{"compound": "m-phase HfO2(010) film between TiN(001) contacts", "system": "O atom (bonded to 3 Hf at 2.08 to 2.12 Å; 3.1 Å from the defect's centre; 4.3 Å into the monoclinic HfO2(010) from the electrode's outer plane) at N on O's site (4.3 Å into the monoclinic HfO2(010) from the electrode's outer plane) in a stack", "method": "r²SCAN ΔSCF", "remark": "atoms' shifts narrowly missed their lab check; one small model of the interface; the stack has a lower, rebuilt form; includes a wider rearrangement of the stack", "defect-induced shift in the O 1s binding energy of the same atom [eV]": 0.62}
{"compound": "amorphous In-Ga-Zn oxide (In:Ga:Zn = 1:3:2)", "system": "O atom (of a hydroxyl; neighbours Ga at 1.91 Å (which has 5 O), Zn at 2.38 Å (5 O), In at 2.44 Å (4 O); H at 0.988 Å; 0.99 Å from the defect) at interstitial H (charge -1; as a hydroxyl; nearest metals Ga at 2.4 Å, Ga at 2.5 Å, Zn at 2.6 Å, Zn at 2.7 Å and In at 2.8 Å)", "method": "HSE06 ΔSCF on r²SCAN geometries", "remark": "a learned potential made the glass; metals trap two of the electrons, and in HSE06 such forms are almost never as stable as charge +1; without the cell's charged background, about 0.2 eV higher per unit of positive charge", "ΔEB(O 1s) with respect to the pristine-film O average [eV]": -0.25}
{"compound": "cubic Y2O3", "space_group": "Ia-3", "system": "O vacancy, charge 0, atom: O with 4 Y at 2.25 to 2.34 Å, 4.6 Å from the defect", "method": "r²SCAN ΔSCF", "remark": "such values missed their lab check", "O 1s BE shift vs. pristine crystal [eV]": 0.03, "initial-state O 1s binding-energy shift with respect to the pristine crystal [eV]": 0.09, "final-state relaxation contribution to the O 1s BE shift from the perfect-lattice value [eV]": -0.06}
{"compound": "amorphous InGaZnO4", "system": "O atom (neighbours Ga at 1.89 Å (which has 4 O), Zn at 2.05 Å (3 O), In at 2.18 Å (6 O), Zn at 2.23 Å (4 O); 3.64 Å from the defect) at an O vacancy holding one H (charge +1; as H on metal; the missing O was bonded to 2 Ga and 1 Zn; nearest metals Ga at 1.8 Å, Zn at 2.0 Å, Ga at 2.8 Å, Zn at 3.2 Å and In at 3.3 Å)", "method": "r²SCAN ΔSCF", "remark": "not checked against measurements; a learned potential made the glass; without the cell's charged background, about 0.2 eV higher per unit of positive charge", "ΔEB(O 1s) with respect to the pristine-film O average [eV]": 0.35}
{"compound": "Ru(0001)-(2×2) with 0.25 ML of O in hcp sites", "system": "O atom (bonded to Mo, and to 2 Ru of the surface) of intact adsorbed MoO2Cl2, adsorbate coverage of 0.99 per nm²", "method": "PBEsol ΔSCF on r²SCAN+rVV10 geometries", "remark": "not checked against measurements; at best metastable, as a reacted form is lower", "O 1s binding energy shift relative to O bonded to Mo in gas-phase MoO2Cl2 (work function of the adsorbate-free surface added) [eV]": -3.03}
{"compound": "Si0.75Ge0.25(110)/SiO2 heterostructure with the Si0.75Ge0.25 epitaxially strained to Si", "system": "O atom (bonded to 1 H at 1.00 Å and 2 Si at 1.74 Å; bonded to the added H; 2.6 Å into the amorphous SiO2 from the interface) at interstitial H (charge +1; 3.0 Å into the amorphous SiO2 from the interface) in a stack", "method": "HSE06 ΔSCF", "remark": "atoms' shifts narrowly missed their lab check; one small model of the interface", "defect-induced shift in the O 1s binding energy of the same atom [eV]": 3.62}
{"compound": "bixbyite In2O3", "system": "substitutional F impurity at the O site next to an In vacancy, charge -2, on the In site with 6 O at 2.18 Å, atom: O with 3 In at 2.04 to 2.13 Å, 2.4 Å from the defect", "method": "PBEsol ΔSCF on r²SCAN geometries", "remark": "such values missed their lab check", "O 1s BE shift vs. pristine crystal [eV]": -1.46}
{"compound": "amorphous HfO2 on monolayer MoS2", "system": "O atom (bonded to 3 Hf at 2.00 to 2.30 Å; 3.5 Å from the defect's centre; 6.7 Å into the amorphous HfO2 from the interface) at an O vacancy (charge +2; 6.1 Å into the amorphous HfO2 from the interface) in a stack", "method": "HSE06 ΔSCF on HSE06+D3(BJ) geometries", "remark": "atoms' shifts narrowly missed their lab check; one small model of the interface; includes a wider rearrangement of the stack", "defect-induced shift in the O 1s binding energy of the same atom [eV]": 0.95}
{"compound": "Si(001) with an overlayer of SiO2 (model 2)", "system": "O atom (bonded to 2 Si at 1.67 to 1.68 Å with an angle of 142°; 2.9 Å from the defect's centre; 2.0 Å into the Si from the interface) at a regular Si-Si bond with added 2 H (charge 0; 1.3 Å into the Si from the interface) in a stack", "method": "r²SCAN ΔSCF on HSE06 geometries", "remark": "atoms' shifts narrowly missed their lab check; one small model of the interface; atoms move off their sites; the named bond stays whole, and another breaks", "defect-induced shift in the O 1s binding energy of the same atom [eV]": -0.04}
{"compound": "all-amorphous Al2O3-on-InGaZnO4 stack", "system": "O atom (bonded to 1 H at 1.00 Å, 1 Sn at 1.97 Å and 1 Zn at 2.03 Å; bonded to the added H and Sn; 0.6 Å into the amorphous InGaZnO4 from the interface) at Sn on Ga's site with added H (charge +2; 0.5 Å into the amorphous InGaZnO4 from the interface) in a stack", "method": "PBEsol ΔSCF on HSE06 geometries", "remark": "atoms' shifts narrowly missed their lab check; one small model of the interface; includes a wider rearrangement of the stack; atoms move off their sites", "O 1s CLS vs. mean BE inside defect-free a-InGaZnO4 [eV]": 1.48, "ΔE_init(O 1s) relative to the mean binding energy inside defect-free a-InGaZnO4 [eV]": 0.58, "O 1s CLS, screening part (ref. mean line inside defect-free a-InGaZnO4) [eV]": 0.90}
{"compound": "all-amorphous HfO2-on-InGaZn4O7 stack", "system": "O atom (bonded to 3 Hf at 2.08 to 2.22 Å; 3.9 Å from the defect's centre; 1.7 Å into the amorphous HfO2 from the interface) at an O vacancy with 2 N in place of 2 O beside it (charge 0; 1.1 Å into the amorphous InGaZn4O7 from the interface) in a stack", "method": "PBEsol ΔSCF on HSE06 geometries", "remark": "atoms' shifts narrowly missed their lab check; one small model of the interface; includes a wider rearrangement of the stack; includes this model's interface dipole", "O 1s CLS vs. mean BE inside defect-free a-InGaZn4O7 [eV]": -0.64, "ΔE_init(O 1s) relative to the mean binding energy inside defect-free a-InGaZn4O7 [eV]": -0.89, "O 1s CLS, screening part (ref. mean line inside defect-free a-InGaZn4O7) [eV]": 0.25}
{"compound": "a-InGaZnO (In:Ga:Zn = 1:2:1)", "system": "O atom (neighbours Ga at 1.82 Å (which has 4 O), Ga at 1.96 Å (6 O), Zn at 1.97 Å (5 O)), defect-free quenched configuration #3", "method": "HSE06 ΔSCF on r²SCAN geometries", "remark": "not checked against measurements; a learned potential made the glass", "ΔEB(O 1s) with respect to the pristine-film O average [eV]": -0.08}
{"compound": "a-InGaZnO (In:Ga:Zn = 2:2:1)", "system": "O atom (of a hydroxyl; neighbours Ga at 2.07 Å (which has 5 O), In at 2.27 Å (5 O), In at 2.35 Å (6 O); H at 0.969 Å; 0.97 Å from the defect) at interstitial H (charge -1; as a hydroxyl; nearest metals Ga at 2.4 Å, In at 2.6 Å, In at 2.7 Å, In at 3.2 Å and In at 3.2 Å)", "method": "r²SCAN ΔSCF", "remark": "a learned potential made the glass; metals trap two of the electrons, and in HSE06 such forms are almost never as stable as charge +1; includes a lasting rearrangement of the glass; without the cell's charged background, about 0.2 eV higher per unit of positive charge", "ΔEB(O 1s) with respect to the pristine-film O average [eV]": 0.89}
{"compound": "OH-terminated α-cristobalite SiO2(101) bearing 4.9 single Si–OH groups per square nanometer", "system": "O atom (in Cl3HHfInO2; bonded to H and In; accepting an H bond from O) of the adsorbed product of the step In-O-H* + HfCl4 → In-O-HfCl3* + HCl (earlier: InMe3 binds at O-H and loses Me as CH4, then H2O replaces the grafted group's Me with OH, releasing CH4 (twice)), adsorbate coverage of 0.61 per nm²", "method": "HSE06 ΔSCF on r²SCAN+rVV10 geometries", "remark": "not checked against measurements; the product may have lower forms", "O 1s BE shift from O with 2 bonded H neighbors in H2O vapor [eV]": -2.20}
{"compound": "rutile GeO2", "system": "substitutional Al impurity at the Ge site next to interstitial H, charge 0, atom: O with 2 Ge at 1.86 to 1.87 Å and 1 Al at 1.88 Å, 1.9 Å from the defect", "method": "PBEsol ΔSCF on r²SCAN geometries", "remark": "such values missed their lab check", "O 1s BE shift vs. pristine crystal [eV]": -0.39}
{"compound": "Si(100)-(2×1) with the dangling bond of every dimer atom saturated by one H", "system": "O atom (in C3H6O2; bonded to C, and to Si of the surface) of reacted EtCOOH (inserted into a surface Si-Si bond), adsorbate coverage of 0.85 per nm²", "method": "PBEsol ΔSCF on r²SCAN+rVV10 geometries", "remark": "not checked against measurements; other products may be lower", "core-level O 1s binding-energy shift (relative to O bonded to C in gaseous EtCOOH) [eV]": -1.69}
{"compound": "HfO2/SiO2/Si(110)", "system": "O atom (bonded to 2 Si at 1.61 to 1.63 Å with an angle of 134°; 0.4 Å into the amorphous HfO2 from the SiO2/HfO2 interface nearest the channel's upper face) in a stack", "method": "r²SCAN ΔSCF on HSE06 geometries", "remark": "atoms' shifts narrowly missed their lab check; one small model of the interface; includes this model's interface dipole", "O 1s CLS (ref. mean BE inside a-SiO2 on the upper channel surface) [eV]": 0.47}
{"compound": "a-InGaZnO (In:Ga:Zn = 1:3:6)", "system": "O atom (neighbours Zn at 1.88 Å (which has 3 O), Zn at 1.97 Å (4 O), Zn at 1.99 Å (4 O), In at 2.25 Å (6 O); 3.62 Å from the defect) at an O vacancy holding one H (charge -1; as H on metal; the missing O was bonded to 1 In and 2 Zn; nearest metals Zn at 1.8 Å, In at 2.1 Å, Zn at 2.8 Å, Zn at 2.8 Å and Zn at 3.0 Å)", "method": "r²SCAN ΔSCF", "remark": "not checked against measurements; a learned potential made the glass; it may ionize in a larger cell; metals trap two of the electrons, and in HSE06 such forms are almost never as stable as charge +1; without the cell's charged background, about 0.2 eV higher per unit of positive charge", "ΔEB(O 1s) with respect to the pristine-film O average [eV]": -0.45}
{"compound": "monoclinic HfO2(-111) hydroxylated to 2.3 bridged and 2.3 terminal OH groups/nm²", "system": "O atom (in C7H12HfNO; bonded to H and Hf, and to Hf of the surface) of the adsorbed product of the step O-Hf(C5H5)(NMe2)2* + H2O → O-Hf(C5H5)(NMe2)(OH)* + HNMe2 (earlier: HfCp(NMe2)3 binds at O-H and loses NMe2 as HNMe2), adsorbate coverage of 0.76 per nm²", "method": "HSE06 ΔSCF on r²SCAN+rVV10 geometries", "remark": "not checked against measurements; the product may have lower forms", "O 1s BE shift from O with 2 bonded H neighbors in H2O vapor [eV]": -2.59}
{"compound": "monoclinic ZrO2", "space_group": "P21/c", "system": "substitutional Ru impurity at the Zr site, charge -2, atom: O with 3 Zr at 2.12 to 2.24 Å and 1 Ru at 2.34 Å, 2.3 Å from the defect", "method": "r²SCAN ΔSCF", "remark": "such values missed their lab check", "ΔEB(O 1s) relative to the same site in the perfect lattice [eV]": -0.81, "O 1s core-level binding energy shift relative to the average over O sites in the perfect crystal [eV]": -0.59, "O 1s initial-state CLS vs. the equivalent site in defect-free bulk [eV]": -0.60, "ΔEB(O 1s) due to final-state effects (vs. the same site in the pristine host) [eV]": -0.21}
{"compound": "a-InGaZnO (In:Ga:Zn = 2:1:2)", "system": "O atom (neighbours Ga at 1.84 Å (which has 4 O), Zn at 1.98 Å (4 O), Zn at 2.05 Å (3 O), Zn at 2.08 Å (4 O); 2.99 Å from the defect) at an O vacancy holding two H (charge 0; as two H on metals; the missing O was bonded to 1 In, 1 Ga and 2 Zn; nearest metals Zn at 2.0 Å, Zn at 2.0 Å, Ga at 2.5 Å, In at 2.8 Å and Zn at 3.1 Å)", "method": "HSE06 ΔSCF on r²SCAN geometries", "remark": "not checked against measurements; a learned potential made the glass; includes a lasting rearrangement of the glass", "ΔEB(O 1s) with respect to the pristine-film O average [eV]": 0.75}
{"compound": "rhombohedral LaAlO3", "space_group": "R-3c", "system": "vacancy of O, charge 0, atom: O with 2 Al at 1.90 to 1.92 Å and 4 La at 2.55 to 2.80 Å, 2.7 Å from the defect", "method": "r²SCAN ΔSCF", "remark": "such values missed their lab check", "O 1s BE shift vs. pristine crystal [eV]": 0.02, "initial-state O 1s binding-energy shift with respect to the pristine crystal [eV]": 0.17, "final-state relaxation contribution to the O 1s BE shift from the perfect-lattice value [eV]": -0.15}
{"compound": "all-amorphous SiO2-on-InGaZnO4 stack", "system": "mean line of the regular O atoms inside the amorphous SiO2 in a stack", "method": "r²SCAN ΔSCF on HSE06 geometries", "remark": "one small model of the interface; includes this model's interface dipole", "O 1s XPS peak shift towards higher binding energy from the average position inside the amorphous InGaZnO4 [eV]": 1.64}
{"compound": "all-amorphous Hf0.5Zr0.5O2-on-SiO2 stack", "system": "O atom (bonded to 3 Zr at 2.04 to 2.12 Å; 1.6 Å into the amorphous Hf0.5Zr0.5O2 from the interface) in a stack", "method": "PBEsol ΔSCF on HSE06 geometries", "remark": "atoms' shifts narrowly missed their lab check; one small model of the interface", "O 1s XPS peak shift towards higher binding energy from the average position inside the amorphous Hf0.5Zr0.5O2 [eV]": 0.43, "initial-state contribution to the O 1s core-level shift relative to the mean line inside the amorphous Hf0.5Zr0.5O2 [eV]": 0.28, "O 1s final-state shift vs. the mean BE inside the a-Hf0.5Zr0.5O2 layer [eV]": 0.15}
{"compound": "sinoite (Si2N2O)", "system": "N vacancy, charge +1, atom: O with 2 Si at 1.60 to 1.65 Å, 2.6 Å from the defect", "method": "PBEsol ΔSCF on r²SCAN geometries", "remark": "such values missed their lab check", "O 1s BE shift vs. pristine crystal [eV]": 0.89}
{"compound": "beta-Ga2O3", "space_group": "C2/m", "system": "substitutional W impurity at the Ga site, charge +3, on the Ga site with 6 O at 1.94 to 2.07 Å, atom: O with 1 W at 1.86 Å and 2 Ga at 1.94 to 2.19 Å, 1.9 Å from the defect", "method": "r²SCAN ΔSCF", "remark": "such values missed their lab check", "ΔEB(O 1s) relative to the same site in the perfect lattice [eV]": 2.21, "O 1s core-level binding energy shift relative to the average over O sites in the perfect crystal [eV]": 1.99, "O 1s initial-state CLS vs. the equivalent site in defect-free bulk [eV]": 2.72, "ΔEB(O 1s) due to final-state effects (vs. the same site in the pristine host) [eV]": -0.51}
{"compound": "alpha-Al2O3", "space_group": "R-3c", "system": "La on Al's site, charge 0, atom: O with 4 Al at 1.88 to 2.09 Å and 1 La at 2.85 Å, 2.9 Å from the defect", "method": "HSE06 ΔSCF on r²SCAN geometries", "remark": "such values missed their lab check", "O 1s BE shift vs. pristine crystal [eV]": 0.11}
{"compound": "a-InGaZnO (In:Ga:Zn = 1:1:2)", "system": "O atom (neighbours Ga at 1.88 Å (which has 4 O), In at 2.06 Å (5 O), In at 2.19 Å (6 O)), defect-free quenched configuration #2", "method": "r²SCAN ΔSCF", "remark": "not checked against measurements; a learned potential made the glass", "ΔEB(O 1s) with respect to the pristine-film O average [eV]": 0.14}
{"compound": "bare C54-phase TiSi2(001)", "system": "O atom (bonded to O, and to Si of the surface) of intact adsorbed O2, adsorbate coverage of 0.64 per nm²", "method": "r²SCAN ΔSCF on r²SCAN+rVV10 geometries", "remark": "not checked against measurements; the thin slab distorts; the surface is metastable, as it has a lower form; at best metastable, as a reacted form is lower", "O 1s CLS relative to O coordinated to 2 H in an isolated H2O molecule, with the pre-adsorption surface work function added [eV]": -4.67, "initial-state component of the O 1s XPS chemical shift with respect to O coordinated by 2 H in gaseous H2O, after addition of the adsorbate-free substrate's work function [eV]": 1.11, "screening contribution to the O 1s binding energy shift with respect to O bound to 2 H in gaseous H2O, with the work function of the adsorbate-free surface added [eV]": -5.78}
{"compound": "HfO2 on Si(001)", "system": "O atom (bonded to 3 Hf at 2.01 to 2.13 Å; 0.1 Å from the defect's centre; 4.3 Å into the amorphous HfO2 from the interface) at an O vacancy (charge +2; 4.2 Å into the amorphous HfO2 from the interface) in a stack", "method": "r²SCAN ΔSCF on HSE06 geometries", "remark": "atoms' shifts narrowly missed their lab check; one small model of the interface; includes a wider rearrangement of the stack; atoms move off their sites; the defect has rebonded away from its first site; not converged with the cell's size", "O 1s CLS vs. mean BE inside defect-free a-HfO2 [eV]": 0.83}
{"compound": "a-InGaZnO (In:Ga:Zn = 3:1:1)", "system": "O atom (neighbours In at 2.01 Å (which has 5 O), In at 2.06 Å (5 O), In at 2.08 Å (6 O); 2.86 Å from the defect) at an O vacancy holding one H (charge +1; as H on metal; the missing O was bonded to 3 In; nearest metals In at 2.0 Å, In at 2.1 Å, In at 2.2 Å, In at 3.2 Å and Ga at 3.6 Å)", "method": "HSE06 ΔSCF on r²SCAN geometries", "remark": "not checked against measurements; a learned potential made the glass; without the cell's charged background, about 0.2 eV higher per unit of positive charge", "ΔEB(O 1s) with respect to the pristine-film O average [eV]": -0.36}
{"compound": "clean TiN(100) surface", "system": "O atom (in MoO2; bonded to Mo, and to Ti of the surface; one of 2 alike) of the adsorbed product of the step MoO2Cl* → MoO2* + Cl* (earlier: MoO2Cl2 dissociates at its bond to Cl), adsorbate coverage of 0.86 per nm²", "method": "RPBE ΔSCF on r²SCAN+rVV10 geometries", "remark": "not checked against measurements; the product may have lower forms", "O 1s binding energy shift relative to O bonded to Mo in gas-phase MoO2Cl2 (work function of the adsorbate-free surface added) [eV]": -5.92}